Calculated properties

Formula  Theory  Remark  Activation energy for migration of the Mn–vacancy pair on Ir sites along [1-10] [eV]  Activation energy for migration of the Mn–vacancy pair on Ir sites along [33-2] [eV]
grain-boundary diffusion of Mn along the Σ11 (113)[1-10] symmetric tilt boundary of fcc Ir  r2SCAN  this method missed its lab check  1.40  2.48